{"compound": "HfTiSe4", "space_group": "I-4m2, No. 119", "method": "GGA-PBE", "mean atomic volume [Å3/atom]": 25}
{"compound": "BaCaTi2O6", "space_group": "P4/mmm, No. 123", "system": "under 12 GPa", "method": "r²SCAN", "electron band mass [m_0]": 0.59}